DFT results

AgMn<sub>2</sub>InTe<sub>4</sub> (I-42m), ε<sub>biax</sub> = -1.5% in the (001) plane; DFT-PBEsol; largest atomic spin magnetic moment: 4.073 μB; elastic strain energy: 1.635 meV/atom; mean biaxial stress (tension positive): -0.567 GPa
Ti4WCu3 (P4/mmm); DFT-HSE06 (remark: doubtful); atomic volume: 15.1 Å^3/atom
BaZrSi<sub>2</sub>O<sub>7</sub> (C2); DFT-PBEsol; atomic volume: 13.4 Å^3/atom
InAl2 (C2/m); DFT-HSE06 (remark: doubtful: it relaxed to a cell whose proportions differ from the given one's by over 8%); density of states within about 0.2 eV of the Fermi energy: 0.381 states/eV per atom; mean magnitude of the group velocity on the Fermi surface: 12.69 10⁵ m/s
InGaSb<sub>2</sub>O<sub>8</sub> (P-1); DFT-r2SCAN; lattice constant a: 4.709 Å; unit cell dimension b: 5.622 Å; c: 5.649 Å; calculated density: 6.678 g/cm³; average nearest-neighbor distance ⟨d<sub>NN</sub>⟩: 1.985 Å
Mg3SnTe4 (I-42m); DFT-PBEsol; heat of formation: -0.58 eV per atom
NbMo (Fd-3m); PBEsol+SOC; density of states within about 0.2 eV of the Fermi energy: 0.630 states/eV per atom; mean magnitude of the group velocity on the Fermi surface: 7.815 10⁵ m/s
BaPt3Ni2 (P6/mmm); OFR2; atomic volume: 17.1 Å^3/atom